Simulation summary

Calculations on Sb2Se3 [Pnma] (-0.5% uniaxial strain along [001]) with PBE+D3(BJ) (remark: doubtful: the k-points may have missed a band edge, or a crossing of bands) yield a CBM effective mass of 0.18 m_0. In the lab, unstrained Sb2Se3 (Pnma) shows an electron mass of 2.2 m_e. With PBEsol, we obtain for orthorhombic Cd1 F3 H1 Mg1 [Cmcm] ((001) plane strained biaxially by +1.5%, remaining dimensions unchanged) a CBM effective mass of 1.00 m_0. Calculations on orthorhombic ordered SrZr₀.₅Ti₀.₅O₃ [Amm2] (initial space group Amm2) with PBEsol yield a CBM effective mass of 2.31 m_0. With PBE, we obtain for AgBiSeTe [R3m] (remark: doubtful: the k-points may have missed a band edge, or a crossing of bands) a CBM effective mass of 0.34 m_0. Calculations on TiO2 [P3221] (+1.6% uniaxial strain along [1-100]) with GFN1-xTB (tight binding) yield a CBM effective mass of 1.99 m_0. Measurements on unstrained TiO2 (anatase, I41/amd) find an electron mass of 1 m_e (smallest effective mass, slightly oxygen-deficient). Calculations on fluorite-type barium chloride ([001] axis strained uniaxially by +1%) with LDA (remark: doubtful) yield a CBM effective mass of 0.85 m_0. Calculations on tetragonal ordered PbS₀.₅Se₀.₅ [P4/nmm] with rev-vdW-DF2 yield a CBM effective mass of 0.13 m_0. With r²SCAN+D3(BJ), we obtain for GeSi3O8 [P3] (at 3 GPa) a CBM effective mass of 0.60 m_0. With GLLB-SC, we obtain for BaSrHf2O6 [P4/mmm] (+2.25% shear strain between [001] and [110]) (remark: doubtful: the result may have an error that comes from the set-up or the analysis) a CBM effective mass of 0.56 m_0. With PBEsol, we obtain for tetragonal ordered Cs₀.₅Rb₀.₅Cl₀.₅I₀.₅ [P4mm] ((001) in-plane biaxial strain of -2.4%) a CBM effective mass of 0.38 m_0. With PBEsol, we obtain for tetragonal Al1 In1 O3 [I4/mcm] a CBM effective mass of 0.20 m_0. Calculations on tetragonal Ca1 Cl1 F1 [P4/nmm] with PBE yield a CBM effective mass of 0.70 m_0.